Relaxed structures from a DFT study of these cases:
- a 2-atom Mo cluster on bare monoclinic ZrO2(-111)
- a single Mo adatom on bare monoclinic ZrO2(-111)
- a 3-atom Mo cluster on bare monoclinic ZrO2(-111)
- a 4-atom Mo cluster on bare monoclinic ZrO2(-111)
- a 5-atom Mo cluster on bare monoclinic ZrO2(-111)
- a 6-atom Mo cluster on bare monoclinic ZrO2(-111)

They can include metastable forms and reference structures, such as a clean host or a free molecule. Learned potentials proposed many of the starting structures, and made any amorphous part.

A slab (Mo2O72Zr36), relaxed in r2SCAN+rVV10 with the first 36 atoms held:
110
Lattice="11.9703 0 0 -4.9808 11.1149 0 0 0 27.3" pbc="T T F"
O 8.003 3.232 2
O 2.352 6.937 2
O -3.298 10.642 2
O 10.682 0.442 2.446
O 5.032 4.147 2.446
O -0.619 7.852 2.446
O 4.436 0.532 2.537
O -1.214 4.237 2.537
O 5.106 7.942 2.537
O 8.232 0.659 2.926
Zr 9.528 2.347 2.899
O 2.582 4.364 2.926
Zr 3.877 6.052 2.899
O -3.069 8.069 2.926
Zr -1.773 9.757 2.899
O 1.8 2.027 3.142
O 8.12 5.732 3.142
O 2.47 9.437 3.142
Zr 3.832 2.599 3.155
Zr -1.819 6.304 3.155
Zr 4.501 10.009 3.155
Zr 6.307 0.128 3.431
Zr 0.589 0.353 3.428
Zr 0.657 3.833 3.431
Zr 6.909 4.058 3.428
Zr 6.976 7.538 3.431
Zr 1.258 7.762 3.428
O 5.876 2.143 3.948
O 0.226 5.848 3.948
O 6.546 9.553 3.948
O -0.562 2.257 4.149
O 5.758 5.962 4.149
O 0.108 9.667 4.149
O 8.593 3.098 4.498
O 2.943 6.803 4.498
O -2.708 10.508 4.498
O 3.762 2.933 5.132
O -1.879 6.648 5.144
O 4.435 10.358 5.141
O 6.689 0.194 5.517
O 1.034 3.918 5.506
O 7.362 7.617 5.519
O 0.245 0.302 5.735
O 6.564 4.009 5.734
O 0.919 7.718 5.737
Zr 5.556 2.064 6.057
Zr -0.118 5.769 6.051
Zr 6.198 9.484 6.057
O -1.397 4.179 6.244
O 4.924 7.877 6.223
O 4.265 0.467 6.277
Zr -0.272 2.288 6.29
Zr 6.042 5.987 6.288
Zr 0.39 9.695 6.298
Zr 8.607 3.586 6.536
Zr 2.968 7.308 6.5
Zr -2.688 11.013 6.51
O 9.752 1.726 6.596
O 4.073 5.44 6.569
O -1.579 9.13 6.565
Zr 2.794 3.835 6.743
Zr 8.464 0.145 6.783
Zr -2.854 7.533 6.761
O 1.777 1.886 7.078
O 8.105 5.583 7.087
O 2.449 9.305 7.107
O 7.306 1.974 7.277
O 1.636 5.678 7.296
O -4.003 9.391 7.307
O 4.559 3.027 7.615
O -1.061 6.687 7.677
O 5.24 10.356 7.662
O -0.257 2.776 8.323
O 6.052 6.432 8.324
O 0.357 10.014 8.364
O 3.221 7.326 8.631
O 8.883 3.62 8.705
O -2.396 11.04 8.664
O 8.15 0.04 8.882
O 2.461 3.747 8.861
O -3.184 7.452 8.867
Zr 2.148 9.201 9.331
Zr 1.405 1.839 9.399
Zr 7.755 5.508 9.384
Zr 2.033 5.77 9.377
Zr -3.618 9.457 9.386
O 5.623 1.462 9.487
Zr 7.648 2.043 9.495
Zr 4.488 3.268 9.604
O 0.237 0.139 9.729
O 6.506 3.83 9.722
Zr -1.133 7.023 9.659
Zr 5.207 10.614 9.711
O 0.106 5.261 9.846
O 0.926 7.598 9.808
Zr -1.181 3.594 9.898
Zr 5.125 7.18 9.925
O 6.439 8.896 9.87
Zr -0.577 10.969 9.858
O 9.649 1.735 10.337
O 3.892 5.371 10.271
O 3.982 9.028 10.329
O -1.742 9.076 10.299
O 3.299 1.734 10.385
O -2.328 5.48 10.362
O 0.35 2.708 10.817
O 6.677 6.347 10.818
O 1.138 10.251 10.866
Mo 6.965 0.657 12.03
Mo 8.975 0.868 12.135

A slab (Mo2O72Zr36), relaxed in r2SCAN+rVV10 with the first 36 atoms held:
110
Lattice="11.9703 0 0 -4.9808 11.1149 0 0 0 27.3" pbc="T T F"
O 8.003 3.232 2
O 2.352 6.937 2
O -3.298 10.642 2
O 10.682 0.442 2.446
O 5.032 4.147 2.446
O -0.619 7.852 2.446
O 4.436 0.532 2.537
O -1.214 4.237 2.537
O 5.106 7.942 2.537
O 8.232 0.659 2.926
Zr 9.528 2.347 2.899
O 2.582 4.364 2.926
Zr 3.877 6.052 2.899
O -3.069 8.069 2.926
Zr -1.773 9.757 2.899
O 1.8 2.027 3.142
O 8.12 5.732 3.142
O 2.47 9.437 3.142
Zr 3.832 2.599 3.155
Zr -1.819 6.304 3.155
Zr 4.501 10.009 3.155
Zr 6.307 0.128 3.431
Zr 0.589 0.353 3.428
Zr 0.657 3.833 3.431
Zr 6.909 4.058 3.428
Zr 6.976 7.538 3.431
Zr 1.258 7.762 3.428
O 5.876 2.143 3.948
O 0.226 5.848 3.948
O 6.546 9.553 3.948
O -0.562 2.257 4.149
O 5.758 5.962 4.149
O 0.108 9.667 4.149
O 8.593 3.098 4.498
O 2.943 6.803 4.498
O -2.708 10.508 4.498
O 3.769 2.945 5.138
O -1.876 6.656 5.141
O 4.44 10.359 5.134
O 6.687 0.205 5.511
O 1.041 3.922 5.511
O 7.361 7.617 5.519
O 0.245 0.305 5.739
O 6.561 4.008 5.738
O 0.911 7.713 5.731
Zr 5.553 2.063 6.053
Zr -0.116 5.773 6.05
Zr 6.194 9.486 6.067
O 4.257 0.469 6.246
O -1.401 4.182 6.222
O 4.922 7.871 6.214
Zr -0.272 2.293 6.289
Zr 6.043 5.99 6.292
Zr 0.385 9.699 6.284
Zr 8.609 3.594 6.528
Zr 2.97 7.308 6.501
Zr -2.689 11.014 6.515
O 9.752 1.733 6.601
O 4.079 5.431 6.594
O -1.573 9.13 6.581
Zr 8.472 0.145 6.763
Zr 2.798 3.829 6.756
Zr -2.856 7.536 6.757
O 1.78 1.887 7.079
O 8.105 5.588 7.078
O 2.433 9.301 7.072
O 7.298 1.975 7.288
O 1.644 5.69 7.301
O -4.004 9.389 7.304
O 4.56 2.972 7.65
O -1.072 6.672 7.675
O 5.226 10.34 7.665
O -0.239 2.818 8.308
O 6.056 6.434 8.329
O 0.371 10.101 8.348
O 8.874 3.636 8.689
O 3.234 7.373 8.651
O -2.403 11.037 8.664
O 8.136 0.029 8.832
O 2.466 3.758 8.867
O -3.195 7.453 8.86
Zr 2.102 9.22 9.281
Zr 1.406 1.84 9.389
Zr 7.763 5.506 9.37
Zr 2.035 5.783 9.374
Zr -3.634 9.462 9.381
Zr 7.657 2.038 9.456
Zr 4.498 3.272 9.632
O 0.226 0.148 9.696
O 5.682 1.482 9.707
O 6.52 3.836 9.703
Zr -1.143 7.027 9.656
O 0.903 7.601 9.747
Zr 5.198 10.647 9.751
Zr -1.175 3.601 9.892
O 0.118 5.267 9.866
O 6.408 8.904 9.869
Zr -0.577 10.97 9.902
Zr 5.144 7.172 9.951
O 9.661 1.704 10.194
O 3.897 5.374 10.277
O -1.759 9.071 10.289
O 3.289 1.732 10.373
O -2.325 5.476 10.354
O 3.947 9.003 10.513
O 0.336 2.697 10.81
O 6.685 6.334 10.825
O 1.02 10.174 10.896
Mo 2.919 10.452 11.791
Mo 9 1.012 12.084

A slab (Mo2O72Zr36), relaxed in r2SCAN+rVV10 with the first 36 atoms held:
110
Lattice="11.9703 0 0 -4.9808 11.1149 0 0 0 27.3" pbc="T T F"
O 8.003 3.232 2
O 2.352 6.937 2
O -3.298 10.642 2
O 10.682 0.442 2.446
O 5.032 4.147 2.446
O -0.619 7.852 2.446
O 4.436 0.532 2.537
O -1.214 4.237 2.537
O 5.106 7.942 2.537
O 8.232 0.659 2.926
Zr 9.528 2.347 2.899
O 2.582 4.364 2.926
Zr 3.877 6.052 2.899
O -3.069 8.069 2.926
Zr -1.773 9.757 2.899
O 1.8 2.027 3.142
O 8.12 5.732 3.142
O 2.47 9.437 3.142
Zr 3.832 2.599 3.155
Zr -1.819 6.304 3.155
Zr 4.501 10.009 3.155
Zr 6.307 0.128 3.431
Zr 0.589 0.353 3.428
Zr 0.657 3.833 3.431
Zr 6.909 4.058 3.428
Zr 6.976 7.538 3.431
Zr 1.258 7.762 3.428
O 5.876 2.143 3.948
O 0.226 5.848 3.948
O 6.546 9.553 3.948
O -0.562 2.257 4.149
O 5.758 5.962 4.149
O 0.108 9.667 4.149
O 8.593 3.098 4.498
O 2.943 6.803 4.498
O -2.708 10.508 4.498
O 3.775 2.954 5.141
O -1.88 6.654 5.134
O 4.439 10.355 5.138
O 6.691 0.216 5.511
O 1.041 3.912 5.518
O 7.357 7.616 5.512
O 0.241 0.302 5.739
O 6.562 4.009 5.733
O 0.914 7.715 5.738
Zr 5.535 2.068 6.05
Zr -0.127 5.782 6.068
Zr 6.222 9.473 6.053
O 4.249 0.478 6.219
O -1.398 4.165 6.215
O 4.926 7.879 6.244
Zr -0.277 2.285 6.29
Zr 6.037 5.996 6.285
Zr 0.398 9.703 6.287
Zr 8.62 3.603 6.503
Zr 2.962 7.309 6.515
Zr -2.691 11.005 6.527
O 9.728 1.726 6.593
O 4.079 5.426 6.584
O -1.55 9.144 6.599
Zr 8.448 0.123 6.756
Zr 2.794 3.831 6.756
Zr -2.825 7.552 6.767
O 1.785 1.885 7.075
O 8.085 5.599 7.074
O 2.448 9.298 7.079
O 7.293 1.984 7.301
O 1.647 5.684 7.302
O -4.004 9.383 7.294
O 4.577 2.965 7.676
O -1.092 6.636 7.663
O 5.229 10.379 7.652
O -0.266 2.727 8.328
O 6.024 6.408 8.349
O 0.425 10.225 8.308
O 8.882 3.665 8.65
O 3.243 7.334 8.665
O -2.424 11.047 8.681
O -3.155 7.442 8.838
O 8.114 0.053 8.867
O 2.454 3.748 8.86
Zr 7.748 5.518 9.286
Zr 1.443 1.802 9.366
Zr 7.683 2.077 9.374
Zr 2.015 5.758 9.38
Zr 2.073 9.251 9.389
Zr -3.646 9.45 9.449
Zr 5.166 10.681 9.634
O 0.202 0.131 9.704
Zr 4.505 3.321 9.656
O 6.55 3.897 9.745
O 0.893 7.557 9.701
O 6.352 8.894 9.72
Zr -1.119 6.933 9.762
O 5.767 1.563 9.869
Zr -1.178 3.46 9.95
O 0.086 5.196 9.863
Zr 5.073 7.265 9.906
Zr -0.51 11.011 9.892
O -1.667 9.142 10.232
O 9.546 1.667 10.277
O 3.889 5.365 10.287
O 3.322 1.769 10.354
O 3.956 9.145 10.374
O -2.369 5.29 10.51
O 0.365 2.628 10.823
O 1.003 10.107 10.809
O 6.656 6.463 10.905
Mo 8.569 6.711 11.79
Mo -2.29 8.38 12.099

A slab (Mo2O72Zr36, net moment 2 μB), relaxed in r2SCAN+rVV10 with the first 36 atoms held:
110
Lattice="11.9703 0 0 -4.9808 11.1149 0 0 0 27.3" pbc="T T F"
O 8.003 3.232 2
O 2.352 6.937 2
O -3.298 10.642 2
O 10.682 0.442 2.446
O 5.032 4.147 2.446
O -0.619 7.852 2.446
O 4.436 0.532 2.537
O -1.214 4.237 2.537
O 5.106 7.942 2.537
O 8.232 0.659 2.926
Zr 9.528 2.347 2.899
O 2.582 4.364 2.926
Zr 3.877 6.052 2.899
O -3.069 8.069 2.926
Zr -1.773 9.757 2.899
O 1.8 2.027 3.142
O 8.12 5.732 3.142
O 2.47 9.437 3.142
Zr 3.832 2.599 3.155
Zr -1.819 6.304 3.155
Zr 4.501 10.009 3.155
Zr 6.307 0.128 3.431
Zr 0.589 0.353 3.428
Zr 0.657 3.833 3.431
Zr 6.909 4.058 3.428
Zr 6.976 7.538 3.431
Zr 1.258 7.762 3.428
O 5.876 2.143 3.948
O 0.226 5.848 3.948
O 6.546 9.553 3.948
O -0.562 2.257 4.149
O 5.758 5.962 4.149
O 0.108 9.667 4.149
O 8.593 3.098 4.498
O 2.943 6.803 4.498
O -2.708 10.508 4.498
O 3.774 2.957 5.138
O -1.892 6.65 5.145
O 4.449 10.369 5.131
O 6.691 0.213 5.511
O 1.043 3.916 5.515
O 7.37 7.614 5.516
O 0.234 0.299 5.748
O 6.572 4.023 5.738
O 0.921 7.724 5.736
Zr 5.537 2.069 6.043
Zr -0.127 5.791 6.063
Zr 6.235 9.468 6.057
O 4.264 0.472 6.238
O -1.4 4.174 6.209
O 4.917 7.882 6.187
Zr -0.268 2.289 6.289
Zr 6.047 6.006 6.285
Zr 0.37 9.71 6.32
Zr 8.622 3.619 6.518
Zr 2.968 7.307 6.491
O -1.572 9.128 6.536
Zr -2.696 10.995 6.528
O 9.743 1.722 6.606
O 4.089 5.437 6.609
Zr 8.46 0.14 6.719
Zr 2.792 3.836 6.75
Zr -2.828 7.552 6.805
O 1.791 1.885 7.078
O 8.092 5.606 7.122
O 2.438 9.313 7.073
O 7.287 1.98 7.287
O 1.65 5.696 7.3
O -4.006 9.376 7.311
O 4.573 2.968 7.656
O -1.053 6.679 7.669
O 5.191 10.308 7.656
O -0.244 2.8 8.303
O 6.063 6.553 8.316
O 0.333 10.063 8.399
O 8.894 3.599 8.638
O 3.215 7.372 8.643
O -2.3 10.979 8.614
O 8.094 0.052 8.835
O 2.464 3.768 8.851
O -3.108 7.504 8.935
Zr 2.156 9.245 9.254
Zr 1.442 1.827 9.37
Zr 7.664 2.058 9.359
Zr 7.732 5.548 9.375
Zr 2.043 5.762 9.383
O 0.172 0.202 9.451
Zr -3.64 9.521 9.507
Zr 4.51 3.337 9.625
Zr 5.169 10.726 9.621
O 6.545 3.882 9.659
O 0.125 5.16 9.848
Zr -1.174 6.811 9.771
O 5.734 1.543 9.883
Zr -1.2 3.469 9.909
Zr 5.131 7.28 9.916
O 0.978 7.567 9.923
O 6.417 8.997 9.965
Zr -0.606 11.04 10.016
O 9.54 1.635 10.264
O 3.318 1.827 10.328
O 3.917 5.397 10.253
O 3.965 9.16 10.333
O 9.583 5.305 10.381
O 0.333 2.595 10.807
O 6.654 6.395 10.809
O 1.137 10.153 10.829
O -2.436 10.357 11.03
Mo 0.289 8.55 11.809
Mo -1.831 8.709 11.939

A slab (Mo2O72Zr36), relaxed in PBEsol with the first 36 atoms held:
110
Lattice="11.9703 0 0 -4.9808 11.1149 0 0 0 27.3" pbc="T T F"
O 8.003 3.232 2
O 2.352 6.937 2
O -3.298 10.642 2
O 10.682 0.442 2.446
O 5.032 4.147 2.446
O -0.619 7.852 2.446
O 4.436 0.532 2.537
O -1.214 4.237 2.537
O 5.106 7.942 2.537
O 8.232 0.659 2.926
Zr 9.528 2.347 2.899
O 2.582 4.364 2.926
Zr 3.877 6.052 2.899
O -3.069 8.069 2.926
Zr -1.773 9.757 2.899
O 1.8 2.027 3.142
O 8.12 5.732 3.142
O 2.47 9.437 3.142
Zr 3.832 2.599 3.155
Zr -1.819 6.304 3.155
Zr 4.501 10.009 3.155
Zr 6.307 0.128 3.431
Zr 0.589 0.353 3.428
Zr 0.657 3.833 3.431
Zr 6.909 4.058 3.428
Zr 6.976 7.538 3.431
Zr 1.258 7.762 3.428
O 5.876 2.143 3.948
O 0.226 5.848 3.948
O 6.546 9.553 3.948
O -0.562 2.257 4.149
O 5.758 5.962 4.149
O 0.108 9.667 4.149
O 8.593 3.098 4.498
O 2.943 6.803 4.498
O -2.708 10.508 4.498
O 3.772 2.947 5.134
O -1.881 6.646 5.128
O 4.436 10.349 5.133
O 6.686 0.216 5.504
O 1.036 3.909 5.51
O 7.352 7.617 5.504
O 0.24 0.298 5.728
O 6.562 4.008 5.725
O 0.916 7.714 5.726
Zr 5.53 2.062 6.036
Zr 6.215 9.465 6.037
Zr -0.132 5.775 6.054
O 4.247 0.476 6.215
O -1.402 4.162 6.214
O 4.922 7.876 6.235
Zr -0.277 2.284 6.276
Zr 6.04 5.998 6.274
Zr 0.398 9.702 6.274
Zr 8.612 3.603 6.497
Zr 2.955 7.306 6.507
Zr -2.697 11.001 6.517
O 9.725 1.725 6.583
O 4.08 5.426 6.577
O -1.553 9.145 6.581
Zr 8.446 0.128 6.749
Zr 2.795 3.835 6.747
Zr -2.823 7.554 6.758
O 1.78 1.881 7.062
O 8.083 5.603 7.059
O 2.439 9.298 7.069
O 7.291 1.982 7.285
O 1.649 5.681 7.282
O -4.008 9.379 7.279
O -1.088 6.643 7.644
O 5.222 10.377 7.633
O 4.572 2.967 7.654
O -0.268 2.718 8.308
O 6.025 6.419 8.333
O 0.409 10.208 8.295
O 8.863 3.666 8.639
O 3.227 7.335 8.649
O -2.428 11.037 8.661
O 8.103 0.051 8.848
O 2.446 3.741 8.838
O -3.141 7.447 8.821
Zr 1.438 1.79 9.336
Zr 7.727 5.514 9.268
Zr 7.676 2.078 9.352
Zr 2.015 5.755 9.353
Zr 2.06 9.24 9.363
Zr -3.66 9.447 9.418
Zr 4.495 3.315 9.628
Zr 5.153 10.676 9.607
O 0.194 0.125 9.676
O 6.537 3.89 9.733
Zr -1.115 6.902 9.743
O 0.887 7.545 9.696
O 6.346 8.898 9.72
O 0.088 5.178 9.832
O 5.758 1.559 9.851
Zr -1.178 3.442 9.923
Zr 5.064 7.266 9.886
Zr -0.513 11.01 9.87
O 9.54 1.659 10.244
O 3.882 5.358 10.248
O 3.316 1.766 10.319
O 3.946 9.145 10.338
O -1.722 9.181 10.286
O -2.35 5.268 10.485
O 0.358 2.609 10.795
O 0.989 10.096 10.782
O 6.615 6.471 10.909
Mo 8.553 6.635 11.699
Mo -2.287 8.296 12.054

A slab (Mo2O72Zr36), relaxed in rev-vdW-DF2 with the first 36 atoms held:
110
Lattice="11.9703 0 0 -4.9808 11.1149 0 0 0 27.3" pbc="T T F"
O 8.003 3.232 2
O 2.352 6.937 2
O -3.298 10.642 2
O 10.682 0.442 2.446
O 5.032 4.147 2.446
O -0.619 7.852 2.446
O 4.436 0.532 2.537
O -1.214 4.237 2.537
O 5.106 7.942 2.537
O 8.232 0.659 2.926
Zr 9.528 2.347 2.899
O 2.582 4.364 2.926
Zr 3.877 6.052 2.899
O -3.069 8.069 2.926
Zr -1.773 9.757 2.899
O 1.8 2.027 3.142
O 8.12 5.732 3.142
O 2.47 9.437 3.142
Zr 3.832 2.599 3.155
Zr -1.819 6.304 3.155
Zr 4.501 10.009 3.155
Zr 6.307 0.128 3.431
Zr 0.589 0.353 3.428
Zr 0.657 3.833 3.431
Zr 6.909 4.058 3.428
Zr 6.976 7.538 3.431
Zr 1.258 7.762 3.428
O 5.876 2.143 3.948
O 0.226 5.848 3.948
O 6.546 9.553 3.948
O -0.562 2.257 4.149
O 5.758 5.962 4.149
O 0.108 9.667 4.149
O 8.593 3.098 4.498
O 2.943 6.803 4.498
O -2.708 10.508 4.498
O 3.77 2.952 5.15
O -1.885 6.652 5.144
O 4.435 10.354 5.147
O 6.693 0.219 5.519
O 1.042 3.912 5.526
O 7.359 7.617 5.52
O 6.56 4.008 5.746
O 0.91 7.712 5.749
O 0.237 0.297 5.751
Zr 5.532 2.067 6.058
Zr -0.131 5.78 6.077
Zr 6.218 9.47 6.06
O 4.245 0.475 6.234
O -1.404 4.162 6.227
Zr -0.276 2.287 6.304
Zr 6.039 5.999 6.3
O 4.92 7.877 6.256
Zr 0.399 9.705 6.301
Zr 8.611 3.596 6.519
Zr 2.953 7.302 6.529
Zr -2.698 10.996 6.54
O 9.726 1.721 6.604
O 4.077 5.422 6.593
O -1.553 9.139 6.609
Zr 8.446 0.119 6.778
Zr 2.793 3.826 6.778
Zr -2.826 7.545 6.788
O 1.782 1.879 7.092
O 8.083 5.599 7.095
O 2.442 9.296 7.095
O 7.285 1.977 7.324
O 1.64 5.677 7.324
O -4.012 9.373 7.319
O 4.578 2.958 7.701
O -1.09 6.633 7.688
O 5.228 10.369 7.677
O 0.41 10.211 8.338
O -0.275 2.715 8.354
O 6.017 6.404 8.377
O 8.877 3.662 8.674
O 3.235 7.334 8.686
O -2.424 11.038 8.704
O 8.107 0.045 8.894
O 2.448 3.737 8.886
O -3.153 7.436 8.874
Zr 7.739 5.516 9.322
Zr 1.439 1.794 9.397
Zr 7.679 2.074 9.405
Zr 2.009 5.753 9.408
Zr 2.064 9.242 9.42
Zr -3.654 9.444 9.476
O 0.194 0.125 9.739
Zr 4.497 3.313 9.689
O 0.881 7.55 9.738
Zr 5.156 10.67 9.667
O 6.543 3.892 9.793
Zr -1.132 6.915 9.8
O 6.348 8.885 9.756
O 5.761 1.553 9.902
O 0.085 5.181 9.894
Zr 5.059 7.255 9.947
Zr -0.516 11.002 9.934
Zr -1.183 3.445 9.99
O 9.536 1.656 10.321
O 3.874 5.357 10.329
O -1.693 9.14 10.308
O 3.314 1.76 10.399
O 3.946 9.135 10.418
O 9.607 5.262 10.558
O 0.363 2.611 10.868
O 1 10.097 10.852
O 6.627 6.458 10.962
Mo 8.546 6.663 11.823
Mo -2.307 8.346 12.155

A slab (Mo3O72Zr36), relaxed in r2SCAN+rVV10 with the first 36 atoms held:
111
Lattice="11.9703 0 0 -4.9808 11.1149 0 0 0 27.3" pbc="T T F"
O 8.003 3.232 2
O 2.352 6.937 2
O -3.298 10.642 2
O 10.682 0.442 2.446
O 5.032 4.147 2.446
O -0.619 7.852 2.446
O 4.436 0.532 2.537
O -1.214 4.237 2.537
O 5.106 7.942 2.537
O 8.232 0.659 2.926
Zr 9.528 2.347 2.899
O 2.582 4.364 2.926
Zr 3.877 6.052 2.899
O -3.069 8.069 2.926
Zr -1.773 9.757 2.899
O 1.8 2.027 3.142
O 8.12 5.732 3.142
O 2.47 9.437 3.142
Zr 3.832 2.599 3.155
Zr -1.819 6.304 3.155
Zr 4.501 10.009 3.155
Zr 6.307 0.128 3.431
Zr 0.589 0.353 3.428
Zr 0.657 3.833 3.431
Zr 6.909 4.058 3.428
Zr 6.976 7.538 3.431
Zr 1.258 7.762 3.428
O 5.876 2.143 3.948
O 0.226 5.848 3.948
O 6.546 9.553 3.948
O -0.562 2.257 4.149
O 5.758 5.962 4.149
O 0.108 9.667 4.149
O 8.593 3.098 4.498
O 2.943 6.803 4.498
O -2.708 10.508 4.498
O 3.774 2.961 5.141
O -1.889 6.675 5.134
O 4.452 10.361 5.141
O 6.696 0.213 5.509
O 1.035 3.888 5.512
O 7.374 7.629 5.519
O 0.256 0.308 5.737
O 6.562 4.011 5.741
O 0.909 7.736 5.727
Zr 6.23 9.47 6.05
Zr 5.536 2.069 6.051
Zr -0.129 5.788 6.071
O 4.249 0.475 6.191
O -1.4 4.161 6.23
O 4.93 7.888 6.2
Zr -0.277 2.287 6.286
Zr 6.052 6.01 6.298
Zr 0.394 9.704 6.303
Zr 8.607 3.609 6.503
Zr 2.964 7.313 6.492
Zr -2.68 11.026 6.515
O 9.721 1.722 6.574
O 4.107 5.427 6.618
O -1.549 9.155 6.646
Zr 8.458 0.131 6.743
Zr 2.799 3.845 6.749
Zr -2.818 7.522 6.803
O 1.773 1.905 7.117
O 8.087 5.6 7.094
O 2.461 9.301 7.065
O 1.664 5.699 7.203
O 7.274 1.96 7.3
O -3.987 9.403 7.315
O -1.135 6.611 7.649
O 4.566 2.922 7.689
O 5.269 10.382 7.671
O -0.309 2.662 8.345
O 6.068 6.529 8.328
O 0.466 10.293 8.338
O 8.853 3.596 8.617
O 3.329 7.376 8.644
O -2.382 11.096 8.664
O 8.139 0.056 8.865
O 2.484 3.788 8.862
O -3.184 7.47 8.942
O 0.804 7.632 9.324
Zr 2.21 9.23 9.325
Zr 1.44 1.888 9.402
Zr 7.635 2.039 9.373
Zr 7.723 5.548 9.386
Zr 2.091 5.816 9.355
Zr -3.595 9.505 9.399
Zr 5.227 10.744 9.645
Zr 4.509 3.306 9.671
O 6.526 3.858 9.662
O 0.074 5.168 9.675
O 0.27 0.234 9.808
Zr -1.342 3.489 9.842
Zr -1.165 6.95 9.784
Zr 5.151 7.306 9.934
O 6.458 8.982 9.874
Zr -0.558 10.953 9.895
O 5.768 1.496 9.997
O 9.531 1.692 10.301
O 4.003 5.345 10.319
O -1.787 9.196 10.345
O 3.294 1.763 10.376
O 9.58 5.295 10.379
O 4.058 9.232 10.355
O 6.673 6.398 10.825
O 0.357 2.925 10.893
O 0.922 9.864 10.907
Mo 0.851 7.838 11.388
Mo 0.484 5.042 11.763
Mo 2.329 6.036 12.036

A slab (Mo3O72Zr36), relaxed in r2SCAN+rVV10 with the first 36 atoms held:
111
Lattice="11.9703 0 0 -4.9808 11.1149 0 0 0 27.3" pbc="T T F"
O 8.003 3.232 2
O 2.352 6.937 2
O -3.298 10.642 2
O 10.682 0.442 2.446
O 5.032 4.147 2.446
O -0.619 7.852 2.446
O 4.436 0.532 2.537
O -1.214 4.237 2.537
O 5.106 7.942 2.537
O 8.232 0.659 2.926
Zr 9.528 2.347 2.899
O 2.582 4.364 2.926
Zr 3.877 6.052 2.899
O -3.069 8.069 2.926
Zr -1.773 9.757 2.899
O 1.8 2.027 3.142
O 8.12 5.732 3.142
O 2.47 9.437 3.142
Zr 3.832 2.599 3.155
Zr -1.819 6.304 3.155
Zr 4.501 10.009 3.155
Zr 6.307 0.128 3.431
Zr 0.589 0.353 3.428
Zr 0.657 3.833 3.431
Zr 6.909 4.058 3.428
Zr 6.976 7.538 3.431
Zr 1.258 7.762 3.428
O 5.876 2.143 3.948
O 0.226 5.848 3.948
O 6.546 9.553 3.948
O -0.562 2.257 4.149
O 5.758 5.962 4.149
O 0.108 9.667 4.149
O 8.593 3.098 4.498
O 2.943 6.803 4.498
O -2.708 10.508 4.498
O 3.773 2.957 5.141
O -1.879 6.678 5.141
O 4.453 10.365 5.133
O 6.695 0.216 5.507
O 1.042 3.904 5.512
O 7.368 7.628 5.521
O 0.249 0.307 5.739
O 6.563 4.018 5.743
O 0.91 7.721 5.738
Zr 5.541 2.074 6.044
Zr 6.223 9.47 6.046
Zr -0.122 5.782 6.074
O 4.251 0.472 6.19
O -1.406 4.177 6.185
O 4.928 7.881 6.22
Zr -0.271 2.296 6.282
Zr 6.045 6.012 6.331
Zr 0.384 9.7 6.281
Zr 8.611 3.632 6.512
Zr 2.966 7.286 6.502
Zr -2.678 11.024 6.519
O 9.74 1.735 6.599
O 4.084 5.418 6.59
O -1.553 9.139 6.625
Zr 8.464 0.154 6.72
Zr 2.796 3.836 6.76
Zr -2.83 7.52 6.786
O 2.466 9.299 7.048
O 1.776 1.894 7.095
O 8.088 5.613 7.089
O 7.291 1.987 7.286
O 1.644 5.681 7.262
O -3.997 9.393 7.306
O 4.576 2.923 7.677
O -1.111 6.619 7.693
O 5.245 10.369 7.651
O -0.253 2.835 8.303
O 0.455 10.245 8.31
O 6.008 6.436 8.371
O 8.88 3.628 8.638
O 3.31 7.352 8.649
O -2.36 11.049 8.658
O 8.123 0.07 8.821
O 2.502 3.77 8.877
O -3.217 7.472 8.911
Zr 2.212 9.252 9.235
Zr 1.442 1.879 9.391
Zr 7.676 2.061 9.363
Zr 7.679 5.561 9.418
Zr 2.063 5.778 9.41
Zr -3.625 9.495 9.378
O 0.859 7.615 9.483
O 0.243 0.209 9.631
Zr 5.21 10.767 9.619
Zr 4.537 3.228 9.664
O 6.549 3.829 9.742
Zr -1.222 7.029 9.764
O 5.784 1.457 9.926
Zr -1.253 3.526 9.878
O 0.089 5.246 9.937
O 6.428 8.999 9.924
Zr -0.526 10.909 9.901
Zr 5.093 7.345 10.025
O 9.556 1.683 10.261
O -1.769 9.118 10.295
O 3.994 9.274 10.317
O 3.316 1.71 10.373
O 4.025 5.229 10.395
O -2.374 5.398 10.368
O 0.321 2.707 10.808
O 0.989 9.861 10.842
O 6.665 6.426 10.855
Mo 1.266 7.742 11.59
Mo 0.531 5.736 11.983
Mo 2.938 5.977 12.012
